Simulation summary

Hg<sub>2</sub>WO<sub>4</sub> in C2/c, monoclinic by r2SCAN -> volume per atom 16.4 Å³ per atom
Ta<sub>2</sub>Nb<sub>4</sub>Si<sub>5</sub> in Ibam, orthorhombic by r2SCAN -> n(Ta 5d) per atom summed over filled states 4.2, centroid of the occupied Ta 5d PDOS (E<sub>F</sub> = 0) -3.16 eV, n(Nb 4d) per atom summed over filled states 4.4, centroid of the occupied Nb 4d PDOS (E<sub>F</sub> = 0) -2.67 eV, n(Si 3p) per atom summed over filled states 2.8, centroid of the occupied Si 3p PDOS (E<sub>F</sub> = 0) -3.95 eV
RbZnBe<sub>3</sub>F<sub>9</sub> in P-6c2, hexagonal by r²SCAN + spin-orbit coupling -> SOC-induced valence-band spin splitting 0.00 meV, spin-orbit-induced spin splitting in the conduction band 0.00 meV
Mg<sub>3</sub>PtAl<sub>3</sub>Sn<sub>2</sub> in P-62m, hexagonal by r2SCAN -> Pt 5d contribution to N(E<sub>F</sub>) in states per eV per Pt atom 0.033, Al 3p contribution to N(E<sub>F</sub>) in states per eV per Al atom 0.11, Sn 5s contribution to N(E<sub>F</sub>) in states per eV per Sn atom 0.007, Sn 5p contribution to N(E<sub>F</sub>) in states per eV per Sn atom 0.35
GaSiSe in R-3m, rhombohedral by r²SCAN+rVV10 -> single-crystal elastic constant C11 125 GPa, single-crystal elastic constant C12 34.0 GPa, single-crystal elastic constant C13 12.9 GPa, single-crystal elastic constant C33 45.6 GPa, single-crystal elastic constant C44 13.3 GPa, single-crystal elastic constant C14 -1.0 GPa
ordered Hf<sub>0.5</sub>Zr<sub>2</sub>Ti<sub>0.5</sub>Si<sub>2</sub> in P4/m, tetragonal by r2SCAN -> compression modulus 141 GPa
KYMgBr<sub>6</sub> in P-31c, trigonal by r²SCAN+rVV10 -> V<sub>zz</sub>(Mg) -0.114 ×10²¹ V/m², Mg quadrupolar asymmetry parameter η<sub>Q</sub> 0.00, magnitude of e²qQ/h at the Mg site 0.547 MHz, frequency of the uppermost Mg NQR line 0.164 MHz, V<sub>zz</sub>(Br) -10.2 ×10²¹ V/m², Br quadrupolar asymmetry parameter η<sub>Q</sub> 0.28
Ru2CrGe in Fm-3m by r2SCAN -> single-crystal elastic constant C11 429 GPa, single-crystal elastic constant C12 164 GPa, single-crystal elastic constant C44 160 GPa
MgCu<sub>2</sub> in Fd-3m, cubic by r2SCAN -> E<sub>f</sub> -0.13 eV per atom; vs experiment: formation enthalpy -33.55 kJ/mol (298 K)
LaPdCuIn in R3m by r2SCAN -> density of states at the Fermi energy 0.79 per eV per atom
LaMnCuP<sub>2</sub> in I-4m2, tetragonal by r2SCAN -> (ρλ)_max (worst transport axis) 55.0 ×10⁻¹⁶ Ω m²
Rb<sub>2</sub>TiTeO<sub>6</sub> in R3, rhombohedral by r2SCAN -> n(Te 5p) per atom summed over filled states 1.2, centroid of the occupied Te 5p PDOS (E<sub>VBM</sub> = 0) -4.63 eV, n(O 2p) per atom summed over filled states 5.0, centroid of the occupied O 2p PDOS (E<sub>VBM</sub> = 0) -1.74 eV